DFT results

Task: estimate the HSE06 result for a Si dopant on a N site in h-boron nitride (remark: not checked against measurements).
Answer: emission bandwidth at 300 K for electron capture by a center of charge 0 0.61 eV

Q: What does HSE06 give for a Se dopant on an O site in rock-salt magnesium oxide?
A: The emission bandwidth at 300 K for electron capture by a center of charge +1 is 0.67 eV.

Q: What does HSE06 give for a Ru dopant on an Y site in C-type yttria (at the 8a Wyckoff position with 6 O nearest neighbours, average distance 2.28 Å)?
A: The photoluminescence linewidth at 300 K for recombination of a valence-band hole with the defect in charge state 0 is 0.65 eV.

Task: estimate the HSE06 result for a Sr dopant on a Ga site in beta-gallium(III) oxide in C2/m, #12 (4i site, CN = 6 (O), mean d = 2.00 Å) (remark: a lower state may be missing; not checked against measurements).
Answer: emission bandwidth at 300 K for electron capture by a center of charge 0 0.73 eV

Task: estimate the DD-RSH-CAM result for Nb on Ti's site in tetragonal PbTiO3 in P4mm (remark: this method missed its lab check on levels).
Answer: photoluminescence linewidth at 300 K for recombination of a valence-band hole with the defect in charge state 0 0.72 eV

Task: estimate the HSE06 result for a P dopant on an O site in α-beryllium oxide (remark: not checked against measurements).
Answer: emission bandwidth at 300 K for electron capture by a center of charge 0 0.85 eV

Q: What does DD-RSH-CAM give for a K dopant on an Al site in w-aluminum nitride?
A: The emission bandwidth at 300 K for electron capture by a center of charge -1 is 0.67 eV.

Task: estimate the DD-RSH-CAM result for interstitial Ni in tetragonal BTO (remark: the perfect host is probably unstable at 0 K; a lower state may be missing; this method missed its lab check on levels).
Answer: emission bandwidth at 300 K for electron capture by a center of charge +3 0.65 eV